Computed values

Formula, Symmetry, Method, Remark, Heat of formation [eV per atom]
VNb6In, Pm-3, HSE, doubtful: it includes the strain energy of another functional's geometry, -0.03